At the transition-state theory on rev-vdW-DF2//r2SCAN+rVV10 level, the reaction SiH3CH3(g) → SiH3* + CH3* (dissociative adsorption) at two top atoms that surface each other across a trough (bare Si and bare Si) on Si(110) surface with all other surface sites capped by H (1.25 nm² surface cell) (remark: r2SCAN+rVV10 missed its lab check on barriers) shows a log10 of the rate of crossing the barrier in s⁻¹ (from the gas at 1 Torr, per free site, 400 °C) of -0.6, a log10 of the rate of crossing the barrier in s⁻¹ (from the gas at 1 Torr, per free site, 600 °C) of 0.0, a log10 of the rate of crossing the barrier in s⁻¹ (from the gas at 1 Torr, per free site, 800 °C) of 0.5, a log10 of the rate of crossing the barrier in s⁻¹ (from the gas at 1 Torr, per free site, 1000 °C) of 0.8, a log10 of the rate constant of crossing the barrier in s⁻¹ (from the adsorbed state, 400 °C) of 7.1 and a log10 of the rate constant of crossing the barrier in s⁻¹ (from the adsorbed state, 600 °C) of 7.9. At the transition-state theory on RPBE//r2SCAN+rVV10 level, the etch step (*O)2SiF2 + HCl(g) → (*O)SiClF2 + *OH (HCl breaking the Si-O back bond; once the site has reacted with 1 HF) on a-SiO2 (1.4 free OH nm⁻²) (Si site with initial bond lengths Si-F 1.58, 1.58 Å and Si-O 1.59, 1.60 Å, breaking the 1.60 Å bond, 1.45 nm² cell) (remark: r2SCAN+rVV10 missed its lab check on barriers; one patch of a glass that a learned potential made; one site of one small amorphous model; the surface is metastable, as it has a lower form) shows a log10 of the rate of crossing the barrier in s⁻¹ (from the gas at 1 Torr, per free site, 25 °C) of -21.6, a log10 of the rate of crossing the barrier in s⁻¹ (from the gas at 1 Torr, per free site, 250 °C) of -11.3 and a log10 of the rate of crossing the barrier in s⁻¹ (from the gas at 1 Torr, per free site, 600 °C) of -5.8.